Calculated properties

Calculations on the zirconium niobium nitride ZrNb₂N₃ [R32, rhombohedral] with r2SCAN meta-GGA yield an electrical resistivity at 300 K of 45.1 uOhm cm.

Calculations on TiCu₂ intermetallic [P6/mmm, hexagonal] with r2SCAN meta-GGA yield an electrical resistivity at 300 K of 22.5 uOhm cm.

With DFT (PBEsol), we obtain for ordered Hf₀.₇₅Zr₀.₂₅C [P4/mmm, tetragonal] an electrical resistivity at 300 K of 15.3 uOhm cm.

Calculations on HfZrCN [Pmm2] with r2SCAN meta-GGA yield an electrical resistivity at 300 K of 41.2 uOhm cm.